Q: What does r2SCAN+rVV10 give for CuGeO3 (No. 12)?
A: The valence-band density-of-states effective mass is 8.8 m₀, the effective density of states in the valence band at 300 K is 6.6e+20 cm^-3 and the separation of the two highest valence bands in the VBM spin channel is 0.00 eV.

Q: What does r2SCAN+rVV10 give for Cu2HfS3 (No. 11)?
A: The valence-band density-of-states effective mass is 4.0 m₀, the effective density of states in the valence band at 300 K is 2e+20 cm^-3 and the energy spacing of the two uppermost valence bands is 0.54 eV.

Q: What does r2SCAN+rVV10 give for NdO(NO3) (Pcca)?
A: The valence-band density-of-states effective mass is 9.3 m₀, the effective density of states in the valence band at 300 K is 7.1e+20 cm^-3 and the energy spacing of the two uppermost valence bands is 0.00 eV.

Task: estimate the r2SCAN+rVV10 result for Cl4ILi (No. 14).
Answer: valence-band density-of-states effective mass 8.9 m₀, effective density of states in the valence band at 300 K 6.6e+20 cm^-3 and energy spacing of the two uppermost valence bands 0.00 eV

Q: What does r2SCAN+rVV10 give for BH4NaO4 (No. 14)?
A: The valence-band density-of-states effective mass is 9.2 m₀, the effective density of states in the valence band at 300 K is 7e+20 cm^-3 and the energy spacing of the two uppermost valence bands is 0.00 eV.

Q: What does r2SCAN+rVV10 give for Mn(SCN)2 (C2/m)?
A: The valence-band density-of-states effective mass is 12 m₀, the effective density of states in the valence band at 300 K is 1e+21 cm^-3 and the separation of the two highest valence bands in the VBM spin channel is 0.20 eV.

Task: estimate the r2SCAN+rVV10 result for Br2CeO (No. 11).
Answer: valence-band density-of-states effective mass 8.7 m₀, effective density of states in the valence band at 300 K 6.4e+20 cm^-3 and energy spacing of the two uppermost valence bands 0.00 eV

Task: estimate the r2SCAN+rVV10 result for Cl6HfHg3S2 (No. 14).
Answer: valence-band density-of-states effective mass 4.6 m₀, effective density of states in the valence band at 300 K 2.5e+20 cm^-3 and energy spacing of the two uppermost valence bands 0.00 eV

Task: estimate the r2SCAN+rVV10 result for B2CaH13N3 (No. 14).
Answer: valence-band density-of-states effective mass 3.3 m₀, effective density of states in the valence band at 300 K 1.5e+20 cm^-3 and energy spacing of the two uppermost valence bands 0.00 eV

Q: What does r2SCAN+U+rVV10 give for Cl8Ge2MnTl (No. 2)?
A: The valence-band density-of-states effective mass is 2.7 m₀, the effective density of states in the valence band at 300 K is 1.1e+20 cm^-3 and the separation of the two highest valence bands in the VBM spin channel is 0.01 eV.

Task: estimate the r2SCAN+rVV10 result for BrH2O2Tm (No. 11).
Answer: valence-band density-of-states effective mass 2.8 m₀, effective density of states in the valence band at 300 K 1.2e+20 cm^-3 and energy spacing of the two uppermost valence bands 0.00 eV

Task: estimate the r2SCAN+rVV10 result for OSSb2Se (No. 12).
Answer: valence-band density-of-states effective mass 2.5 m₀, effective density of states in the valence band at 300 K 1e+20 cm^-3 and energy spacing of the two uppermost valence bands 0.02 eV

Task: estimate the r2SCAN+rVV10 result for H10Mn3N4O2S8Sb4 (No. 2).
Answer: valence-band density-of-states effective mass 12 m₀, effective density of states in the valence band at 300 K 1e+21 cm^-3 and separation of the two highest valence bands in the VBM spin channel 0.06 eV

Q: What does r2SCAN+rVV10 give for C3H4CuN3S (No. 14)?
A: The valence-band density-of-states effective mass is 14 m₀, the effective density of states in the valence band at 300 K is 1.3e+21 cm^-3 and the energy spacing of the two uppermost valence bands is 0.00 eV.

Task: estimate the r2SCAN+rVV10 result for Ca(H2PO4)2·H2O (No. 2).
Answer: valence-band density-of-states effective mass 10 m₀, effective density of states in the valence band at 300 K 7.9e+20 cm^-3 and energy spacing of the two uppermost valence bands 0.00 eV

Q: What does r2SCAN+rVV10 give for F2O5Sb4 (No. 14)?
A: The valence-band density-of-states effective mass is 0.82 m₀, the effective density of states in the valence band at 300 K is 1.9e+19 cm^-3 and the energy spacing of the two uppermost valence bands is 0.24 eV.

Q: What does r2SCAN+rVV10 give for F8HfSn2 (No. 12)?
A: The valence-band density-of-states effective mass is 2.1 m₀, the effective density of states in the valence band at 300 K is 7.4e+19 cm^-3 and the energy spacing of the two uppermost valence bands is 1.29 eV.

Task: estimate the r2SCAN+rVV10 result for Br6SnTc (No. 12).
Answer: valence-band density-of-states effective mass 2.2 m₀, effective density of states in the valence band at 300 K 8.1e+19 cm^-3 and separation of the two highest valence bands in the VBM spin channel 0.62 eV

Task: estimate the r2SCAN+rVV10 result for AgBSe2 (No. 2).
Answer: valence-band density-of-states effective mass 1.2 m₀, effective density of states in the valence band at 300 K 3.2e+19 cm^-3 and energy spacing of the two uppermost valence bands 0.46 eV

Q: What does hybrid DFT (HSE06) give for IrO8Ru3 (No. 71)?
A: The valence-band density-of-states effective mass is 0.43 m₀ and the effective density of states in the valence band at 300 K is 7.2e+18 cm^-3.

Q: What does r2SCAN+rVV10 give for C13H8CuN7S (No. 11)?
A: The valence-band density-of-states effective mass is 4.5 m₀, the effective density of states in the valence band at 300 K is 2.4e+20 cm^-3 and the energy spacing of the two uppermost valence bands is 0.00 eV.

Q: What does r2SCAN+rVV10 give for Br3Sm (No. 63)?
A: The valence-band density-of-states effective mass is 1.7 m₀, the effective density of states in the valence band at 300 K is 5.4e+19 cm^-3 and the energy spacing of the two uppermost valence bands is 0.22 eV.

Task: estimate the r2SCAN+rVV10 result for AsBrF6Pd (No. 1).
Answer: valence-band density-of-states effective mass 11 m₀, effective density of states in the valence band at 300 K 8.6e+20 cm^-3 and energy spacing of the two uppermost valence bands 0.28 eV

Task: estimate the r2SCAN+rVV10 result for Al2S3 (No. 36).
Answer: valence-band density-of-states effective mass 2.5 m₀, effective density of states in the valence band at 300 K 1e+20 cm^-3 and energy spacing of the two uppermost valence bands 0.14 eV

Task: estimate the r2SCAN+rVV10 result for Bi2I2SSe (No. 6).
Answer: valence-band density-of-states effective mass 3.1 m₀, effective density of states in the valence band at 300 K 1.4e+20 cm^-3 and energy spacing of the two uppermost valence bands 0.19 eV

Q: What does r2SCAN+rVV10 give for FeGeOTe (No. 57)?
A: The valence-band density-of-states effective mass is 1.2 m₀, the effective density of states in the valence band at 300 K is 3.2e+19 cm^-3 and the separation of the two highest valence bands in the VBM spin channel is 0.05 eV.

Task: estimate the r2SCAN+rVV10 result for OSbSe (No. 5).
Answer: valence-band density-of-states effective mass 0.76 m₀, effective density of states in the valence band at 300 K 1.7e+19 cm^-3 and energy spacing of the two uppermost valence bands 0.73 eV

Q: What does r2SCAN+rVV10 give for KBr·H2O (No. 51)?
A: The valence-band density-of-states effective mass is 4.4 m₀, the effective density of states in the valence band at 300 K is 2.3e+20 cm^-3 and the energy spacing of the two uppermost valence bands is 0.03 eV.

Task: estimate the r2SCAN+rVV10 result for GeTe4V (No. 36).
Answer: valence-band density-of-states effective mass 1.6 m₀, effective density of states in the valence band at 300 K 5e+19 cm^-3 and separation of the two highest valence bands in the VBM spin channel 0.01 eV

Q: What does r2SCAN+U+rVV10 give for Cl8LiTi3 (No. 8)?
A: The valence-band density-of-states effective mass is 10 m₀, the effective density of states in the valence band at 300 K is 8.2e+20 cm^-3 and the separation of the two highest valence bands in the VBM spin channel is 0.02 eV.

Q: What does r2SCAN+rVV10 give for Hf2S6Zr (No. 12)?
A: The valence-band density-of-states effective mass is 3.1 m₀, the effective density of states in the valence band at 300 K is 1.3e+20 cm^-3 and the energy spacing of the two uppermost valence bands is 0.00 eV.

Task: estimate the r2SCAN+rVV10 result for C18H18AuN6NaO2S6 (P-1).
Answer: valence-band density-of-states effective mass 4.8 m₀, effective density of states in the valence band at 300 K 2.6e+20 cm^-3 and energy spacing of the two uppermost valence bands 0.38 eV